First-principles data

formula & space group & system & theory & incompressibility [GPa] \\
\hline
Sr2Pd3ZnGa4 & #115 & in the Sr2Au3ZnGa4 lattice & DFT (PBEsol) & 63 \\
Ag2AuIn & #123 & - & PET-OMat-S (machine-learned potential) & 85 \\
KIrTe2 & P-3m1 & - & DFT (r2SCAN) & 51 \\
ScIrRuB2 & #119 & - & DFT (r2SCAN) & 184 \\
TaRuPt4 & #216 & - & DFT (PBEsol) & 273 \\
Mg2CuAlS4 & #121 & - & MACE-MPA-0 (machine-learned potential) & 63 \\
Ru2Sn3Pb & #42 & - & PET-OMat-S (machine-learned potential) & 108 \\
RbPb2F5 & #139 & - & rev-vdW-DF2 & 29 \\
lithium orthothiostannate & #121 & - & PET-OMAD-S (machine-learned potential) & 21 \\
MnCo2Si & #225 & in the MnRh2Si lattice & DFT (PBEsol) & 87 \\
Co3Cu3Sn2 & #47 & - & DFT (PBEsol) & 168 \\
YSc2InN4 & Cm & - & DFT (r2SCAN) & 188 \\
Y2Ag2Al3 & #12 & - & PET-OMat-S (machine-learned potential) & 77 \\
CaCo2Si2 & #139 & - & PET-OMat-S (machine-learned potential) & 110 \\
CuHSe & #40 & - & DFT (PBEsol) & 46 \\
La2Se2HF & #187 & - & hybrid DFT (HSE06) & 80 \\
AuPd2NiSn2 & #156 & - & PET-OMat-S (machine-learned potential) & 123 \\
Zr5C4O & R-3m & - & SevenNet-l3i5 (machine-learned potential) & 216 \\
Y3Pt2AuIn3 & #189 & - & DFT (PBEsol) & 105 \\
LaPtSbO6 & #149 & - & SevenNet-l3i5 (machine-learned potential) & 135 \\
Ag2Ni5 & #139 & - & DFT (PBEsol) & 180 \\
Zr6CuSn & #200 & - & DFT (r2SCAN) & 104 \\
AgCo4 & #87 & - & PET-OMat-S (machine-learned potential) & 160 \\
Al2GeSe & #122 & pressurized to 4 GPa & DFT (PBEsol) & 77 \\